Calculated properties

According to TASK, delafossite AgAlO2 (R-3m) has a median optical excitation energy of 6.095 eV.

According to HSE06+BSE, CuF6NaTi (P312, trigonal) has a median optical excitation energy of 4.509 eV.